Simulation summary

With BEEF-vdW, we obtain for trigonal Ta4IrRuAl6 [P-3m1, #164] a DOS within ~0.4 eV of EF of 0.606 states/eV per atom. With r²SCAN+D3(BJ), we obtain for the neutral Pt vacancy (site 2 of 3) in monoclinic SnPt3Se8 [P2/m, #10] (24-atom host supercell, chemical potentials taken from the elemental phases) (remark: doubtful: the cell, or its vacuum, may be too small for this result) a ΔEf of 3.68 eV.